orthorhombic LaYW$_2$N$_6$ in Amm2 by PET-OMAD-S+D3(BJ) (machine-learned potential) => shear modulus (Hill average) 57.91 GPa, Young's modulus (Hill average) 153.4 GPa, highest zone-centre vibration of the computed cell 942.1 cm⁻¹, Poisson's ratio (Hill average) 0.324, longitudinal speed of sound in a polycrystal 5.245 km/s, transverse speed of sound in a polycrystal 2.675 km/s
B2 YAl by PET-OMAD-S (machine-learned potential) => shear modulus (Hill average) 36.26 GPa, Young's modulus (Hill average) 90.68 GPa, elastic constant C11 80.51 GPa, elastic constant C12 50.60 GPa, elastic constant C44 64.63 GPa, Poisson's ratio (Hill average) 0.251
Ba₂HFI₂ in P4̄m2, no. 115 by optB88-vdW => shear modulus (Hill average) 17.92 GPa, Young's modulus (Hill average) 45.74 GPa, elastic constant C11 58.91 GPa, elastic constant C12 24.90 GPa, elastic constant C13 26.38 GPa
orthorhombic ordered Ga$_{0.5}$Al$_{0.5}$P$_{0.25}$Sb$_{0.75}$ in Fmm2 by PET-OMat-S (machine-learned potential) => shear modulus (Hill average) 31.69 GPa, Young's modulus (Hill average) 79.24 GPa, highest zone-centre vibration of the computed cell 381.1 cm⁻¹, Poisson's ratio (Hill average) 0.250, Vickers hardness (empirical estimate) 4.786 GPa, longitudinal speed of sound in a polycrystal 4.622 km/s
tetragonal Rb$_5$AgO$_2$Te in P4/mmm by GAM => shear modulus (Hill average) 3.74 GPa, Young's modulus (Hill average) 10.51 GPa, elastic constant C11 32.71 GPa, elastic constant C12 7.68 GPa, elastic constant C13 12.21 GPa, elastic constant C33 38.99 GPa
Ba2Mg2O2SeTe in P3m1 by SevenNet-0 (machine-learned potential) => shear modulus (Hill average) 19.33 GPa, Young's modulus (Hill average) 51.22 GPa, elastic constant C11 76.53 GPa, elastic constant C12 39.84 GPa, elastic constant C13 35.99 GPa, elastic constant C33 64.24 GPa
tetragonal MgCuZnCdSe$_4$ in I$\bar{4}$ by MACE-MPA-0 (machine-learned potential) => shear modulus (Hill average) 16.01 GPa, Young's modulus (Hill average) 42.97 GPa, highest zone-centre vibration of the computed cell 242.9 cm⁻¹, energy of mixing from MgCuZn2Se4 and MgCuCd2Se4 in the I-42m structure 0.085 meV/atom, Poisson's ratio (Hill average) 0.342, longitudinal speed of sound in a polycrystal 3.776 km/s
Ga3Al5 in Cmmm by PET-OMAD-S (machine-learned potential) => shear modulus (Hill average) 17.71 GPa, Young's modulus (Hill average) 49.01 GPa, Poisson's ratio (Hill average) 0.383, longitudinal speed of sound in a polycrystal 4.649 km/s, transverse speed of sound in a polycrystal 2.023 km/s, elastic Debye temperature 267.2 K
orthorhombic Ca$_2$CdSbBi in Cmc2$_1$ by PBEsol => shear modulus (Hill average) 22.72 GPa, Young's modulus (Hill average) 56.76 GPa, Poisson's ratio (Hill average) 0.249, longitudinal speed of sound in a polycrystal 3.381 km/s, transverse speed of sound in a polycrystal 1.954 km/s, elastic Debye temperature 209.7 K
orthorhombic W$_5$Ag in Cmmm by MACE-MPA-0 (machine-learned potential) => shear modulus (Hill average) 65.49 GPa, Young's modulus (Hill average) 180.5 GPa, Poisson's ratio (Hill average) 0.378, longitudinal speed of sound in a polycrystal 4.382 km/s, transverse speed of sound in a polycrystal 1.938 km/s, elastic Debye temperature 256.9 K
tetragonal TiCu$_2$Al in P4mm by MACE-MPA-0 (machine-learned potential) => shear modulus (Hill average) 51.41 GPa, Young's modulus (Hill average) 135.9 GPa, elastic constant C11 157.3 GPa, elastic constant C12 106.0 GPa, elastic constant C13 115.0 GPa, elastic constant C33 156.5 GPa
Sc4TiN4 in I4/m by MACE-MPA-0 (machine-learned potential) => shear modulus (Hill average) 116.8 GPa, Young's modulus (Hill average) 279.9 GPa, elastic constant C11 299.9 GPa, elastic constant C12 60.25 GPa, elastic constant C13 89.71 GPa, elastic constant C33 315.1 GPa
HfTaGe in Fmmm by MACE-MPA-0 (machine-learned potential) => shear modulus (Hill average) 72.10 GPa, Young's modulus (Hill average) 190.1 GPa, Poisson's ratio (Hill average) 0.319, longitudinal speed of sound in a polycrystal 4.497 km/s, transverse speed of sound in a polycrystal 2.321 km/s, elastic Debye temperature 295.9 K
orthorhombic Ti$_2$AuB$_2$ in Cmmm by PET-OMAD-S (machine-learned potential) => shear modulus (Hill average) 104.5 GPa, Young's modulus (Hill average) 264.4 GPa, Poisson's ratio (Hill average) 0.265, longitudinal speed of sound in a polycrystal 5.997 km/s, transverse speed of sound in a polycrystal 3.393 km/s, elastic Debye temperature 497.8 K
Ti2WCu6 in P6/mmm by EAM (force field) => shear modulus (Hill average) 48.49 GPa, Young's modulus (Hill average) 128.8 GPa, elastic constant C11 213.6 GPa, elastic constant C12 91.66 GPa, elastic constant C13 66.01 GPa, elastic constant C33 249.6 GPa
cubic La$_4$N$_3$ in Pm$\bar{3}$m by PET-MAD-S 1.6 (machine-learned potential) => shear modulus (Hill average) 55.59 GPa, Young's modulus (Hill average) 139.9 GPa, elastic constant C11 184.7 GPa, elastic constant C12 52.57 GPa, elastic constant C44 49.52 GPa, Poisson's ratio (Hill average) 0.259